First-principles data

MnFe₂Pt₈ (C2/m), (001) face, 11.8 Å thick film by HSE06 hybrid DFT -> magnetic moment 1.3 μB per atom
LaRh6In5 (Cmmm), (010) surface, 20.4 Å film by r2SCAN meta-GGA -> mean distance to the nearest neighbour 2.762 Å, distance between the film's outermost nuclei 18.69 Å, shortest distance between two atoms 2.715 Å
Ta₃In (P4/mmm) by r2SCAN meta-GGA -> bulk modulus 169 GPa
ErNiC₂ (Amm2) by optB86b-vdW+U -> density of states within about 0.2 eV of the Fermi level 0.315 states/eV per atom, mean Fermi velocity 3.498 10⁵ m/s, spin polarisation near the Fermi level 0.28 %, largest spin moment on one atom 2.975 μB
hexagonal perovskite Ba₅Ta₄O₁₅, Na substitutional on Ba (site 1 of 3), 1 out of 5 by DFT-LDA (remark: doubtful) -> net spin moment of the cell 0.428 μB, largest spin moment on one atom 0.022 μB
Sn₃GeO₈ (Pmmm), N substitutional on O (site 4 of 4), 1 out of 16 by DFT (PBEsol) -> substitution energy 4.7 eV
In₂Ga₃AlP₆ (Pm) by DD-r2SCANH -> calculated widest gap near the Fermi level 2.189 eV, calculated gap between filled and empty levels 2.189 eV
KPF₆ (R-3), O substitutional on F, 4.17% O doping by r2SCAN meta-GGA -> calculated widest gap near the Fermi level 5.190 eV, calculated gap between filled and empty levels 2.066 eV
SrZnSn₂ (P2₁/m), (010) face, 9.0 Å thick film by HSE06 hybrid DFT (remark: doubtful: it includes the strain energy of another functional's geometry) -> surface energy 0.6 J/m²
Mg₂AuAg (Fm-3m), (110) face, 6.9 Å thick film by DFT (PBEsol) (remark: doubtful) -> density of states within about 0.2 eV of the Fermi level 0.398 states/eV per atom
Ta₃Cu (Pm-3n), neutral Cu vacancy, supercell size: 32 atoms by HSE06 hybrid DFT -> density of states within about 0.4 eV of the Fermi level 0.956 states/eV per atom
Sc₂Ge₂O₇ (Fd-3m) by HSE06 hybrid DFT -> median energy of the optical transitions 10.28 eV
VPt2Se4Te2 (C2/m), I substituting for Te, 1 in 6 by SevenNet-l3i5 (machine-learned potential) (remark: doubtful: it includes the strain energy of another functional's geometry) -> substitution energy 0.0 eV
LaAg2Si2 (I4/mmm), (100) surface, 6.4 Å film by HSEsol (remark: doubtful) -> density of states within about 0.2 eV of the Fermi level 0.335 states/eV per atom
CaAl₄O₇ (C2/c), Cu substitutional on Al (site 2 of 2), 1 out of 16 by HSE06 hybrid DFT -> calculated widest gap near the Fermi level 3.034 eV, calculated gap between filled and empty levels 2.227 eV, net spin moment of the cell 2 μB, largest spin moment on one atom 1.060 μB
MnReAu₂Ga₄ (C2/m) by r2SCAN meta-GGA (remark: doubtful: it includes the strain energy of another functional's geometry) -> energy of mixing from MnAuGa2 and ReAuGa2 in the Pmma structure -56.99 meV/atom